DFT results

When rhombohedral ScInO3 (space group R-3, rhombohedral) is calculated with MACE-MPA-0+D3(BJ) (machine-learned potential), the formation energy is -2.77 eV per atom.